DFT results

Ag5Cu2Al7 (P-6m2, no. 187) was studied in DFT-LDA, where its density of states N(E) averaged over approximately EF ± 0.4 eV equals 0.275 states/eV per atom. Within SG4, a (001) thin film of MgY2Se3 (with a thickness of about 9 Å, orientation given in the ordered crystal's own axes) is found to have a density of states N(E) averaged over approximately EF ± 0.2 eV of 0.533 states/eV per atom. A neutral Te-on-Ge antisite in Ca2SnGeTe4 (P2/m) (32-atom cell) was studied in r2SCAN meta-GGA, where its avg. 1NN radial relaxation around the defect (+ outward, − inward) equals 0.142 angstrom and its largest displacement magnitude among host-lattice atoms equals 0.534 angstrom. A neutral Al-on-Zn antisite in BaZnGa2Al (I-4m2) (25-atom cell) was studied in HSE06 hybrid DFT, where its density of states N(E) averaged over approximately EF ± 0.4 eV equals 0.247 states/eV per atom. Li2PbMnCl6 (R-3, no. 148) was studied in PET-OMat-S (machine-learned potential), where its K0 equals 27 GPa. A neutral interstitial nitrogen atom in Ba2MgAu4Si3 (P-4m2, no. 115) (40 atoms/cell) was studied in HISS, where its density of states N(E) averaged over approximately EF ± 0.4 eV equals 0.287 states/eV per atom. Within DD-r2SCANH, a neutral Cd vacancy (site 4 of 4) in Cd4Zn2S5Se (P3m1) (36-atom cell) (remark: doubtful: the moment doesn't fit the electron count, so bands are partly filled on this k-mesh) is found to have a calculated widest gap in the density of states around EF of 1.639 eV, a calculated electronic gap between occupied and empty levels of 0.000 eV, a total magnetic moment per cell of 1 Bohr magnetons and a maximum local spin moment of 0.203 Bohr magnetons. The (100) surface of MgZn2Se3 (I-4m2) (4.0 Å film) was studied in r2SCAN+D3(BJ), where its γ_surf equals 0.50 J m⁻². Substitutional titanium on the yttrium site (site 1 of 2) in La3YO6 (R-3, no. 148) (site fraction 1/4) was studied in r2SCAN0 (remark: doubtful: the run may have ended in a false, metastable or unconverged electronic or spin state), where its calculated widest gap in the density of states around EF equals 4.854 eV and its calculated electronic gap between occupied and empty levels equals 0.000 eV. Within r2SCAN+D3(BJ)-ATM+SOC, the (110) surface of TaRh2Ga (P4/mmm) (8.1 Å film) is found to have a density of states N(E) averaged over approximately EF ± 0.2 eV of 0.698 states/eV per atom. MoRh6Sn (P4/mmm, no. 123) was studied in r2SCAN meta-GGA, where its density of states N(E) averaged over approximately EF ± 0.4 eV equals 0.663 states/eV per atom. Within rVV10, a nanosheet of SnSSe (C2/m, no. 12) (thickness 1 layer) is found to have a ΔEf of -0.30 eV atom⁻¹.